Formula, Symmetry, System, Functional, Result
ZnBi, #61, +0.8% biaxial strain in the (001) plane, DFT (PBEsol), longest distance from Bi to its first shell of neighbours 3.018 Å; strain normal to the (001) plane -0.745 %
SrCaCd4Bi4, #10, +3% biaxial strain in the (001) plane, DFT (PBEsol), longest distance from Bi to its first shell of neighbours 3.444 Å; strain normal to the (001) plane -2.474 %
In2SbBi, P21/m, +1.6% biaxial strain in the (001) plane, DFT (PBEsol), longest distance from Bi to its first shell of neighbours 3.108 Å; strain normal to the (001) plane -1.649 %
BiSbS2I2, Pmn21, -, PBE+D3(BJ), longest distance from Bi to its first shell of neighbours 2.770 Å